DFT results

orthorhombic CsPbCl3 [No. 62], substitutional sulfur impurity at the chlorine site | the study of a defect (r2SCAN+rVV10, against HSE06's band edges, with one trapped carrier's self-interaction removed) | classical capture barrier: 0.39 eV | defect formation energy at mid-gap under the most favorable growth conditions: 0.25 eV | luminescence peak position: 1.19 eV
KBiW2O8 [No. 15], substitutional niobium impurity at the tungsten site | r2SCAN, against HSE06's band edges | classical capture barrier: 0.58 eV
Pr2SiO4(CN2) [P-1], Ca on Pr's site | the study of a defect (r2SCAN, against HSE06's band edges, with one trapped carrier's self-interaction removed) | classical capture barrier: 3.55 eV | peak position of the acceptor luminescence band: 3.37 eV | defect formation energy at mid-gap under the most favorable growth conditions: 1.24 eV